Computed values

Compound & Symmetry & Method & Calculated widest DOS gap near the Fermi level EF [eV] & Calculated energy gap between occupied and unoccupied states [eV] \\
\hline
ScGaAl₂O₆ & R3 & HSE06 hybrid DFT & 6.317 & 6.317 \\